Calculated properties

Y2Zr2N3 (space group C2/m) was studied in PET-OMat-S (machine-learned potential), where its Voigt–Reuss–Hill shear modulus equals 91.96 GPa, its modulus of elasticity (Hill average) equals 227.0 GPa and its ν$_{VRH}$ equals 0.234.
Within PBEsol, Ga12Sn3Sb6Te2S (space group Fmm2) (remark: doubtful: the smearing may have much effect on the result) is found to have a Voigt–Reuss–Hill shear modulus of 25.74 GPa and a modulus of elasticity (Hill average) of 65.20 GPa.
Within PET-OMAD-S (machine-learned potential), the potassium sodium palladium selenide KNaPdSe$_{2}$ (space group #36) is found to have a Voigt–Reuss–Hill shear modulus of 14.94 GPa, a modulus of elasticity (Hill average) of 38.51 GPa, a ν$_{VRH}$ of 0.289, a polycrystalline longitudinal sound velocity of 3.380 km s⁻¹, a transverse wave speed c$_{T}$ in a polycrystalline solid of 1.842 km s⁻¹ and a Debye characteristic temperature from elastic data of 210.2 K.
Within GFN1-xTB (tight binding), ordered In$_{0.25}$Al$_{0.75}$As$_{0.25}$P$_{0.75}$ (space group #25) is found to have a Voigt–Reuss–Hill shear modulus of 29.52 GPa, a modulus of elasticity (Hill average) of 77.38 GPa, an enthalpy of mixing ΔH$_{mix}$ from the Pmm2 end members InAl$_{3}$As$_{4}$ and InAl$_{3}$P$_{4}$ of -18.18 meV/atom, a ν$_{VRH}$ of 0.311, a theoretical Vickers hardness (H$_{v}$, empirical model) of 4.457 GPa and a polycrystalline longitudinal sound velocity of 5.670 km s⁻¹.